Calculated properties

compound & symmetry & functional & result \\
\hline
Ba2ErCu3O6 & P4/mmm, #123 & r2SCAN+U & Ba 5p PDOS per atom integrated over occupied states 5.9; centroid of the occupied Ba 5p PDOS (E_VBM = 0) -11.44 eV; Er 5d PDOS per atom integrated over occupied states 1.2; centroid of the occupied Er 5d PDOS (E_VBM = 0) -3.75 eV; Cu 3d PDOS per atom integrated over occupied states 9.4; centroid of the occupied Cu 3d PDOS (E_VBM = 0) -3.47 eV \\
Cs3La2PuTe6 & C2/m, #12 & r2SCAN+rVV10 & Pu 5f PDOS per atom integrated over occupied states 5.3; centroid of the occupied Pu 5f PDOS (E_VBM = 0) -0.64 eV; Te 5s PDOS per atom integrated over occupied states 1.7; centroid of the occupied Te 5s PDOS (E_VBM = 0) -10.13 eV; Te 5p PDOS per atom integrated over occupied states 4.8; centroid of the occupied Te 5p PDOS (E_VBM = 0) -1.61 eV \\